[PBEsol] SnInI2Br (Cm): electron effective mass = 0.43 m_e
[PBEsol] NaLa2TaS6 (R3): static dielectric constant κ = 22
[optB88-vdW] Sr2CdAsSb (Cmc21) (remark: doubtful: it includes the strain energy of another functional's geometry): formation enthalpy = -1.0 eV atom⁻¹
[MACE-MPA-0 (machine-learned potential)] CuTiB (Cmcm), -2.25% biaxial strain in the (001) plane, other dimensions held (remark: without LO-TO splitting): highest phonon wavenumber at q = 0 (without LO–TO splitting) = 746 cm-1
[WC] ordered Sn0.5Ge0.5Se2 (P-42c) (remark: doubtful: the gap is so narrow that the bands may be inverted): electron effective mass = 0.11 m_e
[r2SCAN] NiAgP (F-43m): DOS within ~0.2 eV of E_F = 0.635 states/eV per atom, Fermi velocity averaged over the Fermi surface = 6.141 10⁵ m/s, orientationally averaged unscreened plasma frequency = 6.572 eV, ρ_0λ averaged over transport directions = 7.152 10⁻¹⁶ Ω m²
[r²SCAN+SOC] YNaSSe (Cmmm): hole effective mass m_h* harmonically averaged over directions = 0.441 m_e
[PBEsol] PbSn4Se5 (R-3m): modulus of rigidity (Hill average) = 31.84 GPa, Hill-averaged Young's modulus = 80.15 GPa, elastic tensor component C11 = 95.89 GPa, elastic tensor component C12 = 26.77 GPa, elastic tensor component C13 = 43.04 GPa, elastic tensor component C33 = 80.16 GPa